DFT results

We ran HISS on V_O near the a-HfO2/a-In3GaZn2O8 interface (0.5 Å into the amorphous In3GaZn2O8 from interface 1) (remark: one site in one model; the glass itself may hold the carrier; a lower structure may be missing; the same calculation in HSE06 missed its lab check) and found that its E_t − E_v (+2/0), a-In3GaZn2O8 is 2.32 eV.

When complex of one oxygen vacancy and 2 hydrogen atoms near the a-Al2O3/a-In3GaZn2O8 interface (0.4 Å into the amorphous In3GaZn2O8 from interface 1) is calculated with HISS (remark: one site in one model; the glass itself may hold the carrier; the passivant doesn't stay bonded at the defect; the same calculation in HSE06 missed its lab check), the E_t − E_v (+4/+2), a-In3GaZn2O8 is 2.88 eV.